Simulation summary

At the LDA level, infinite-layer LaNiO₂ (remark: doubtful) shows a highest spin moment of any atom of 0.000 Bohr magnetons.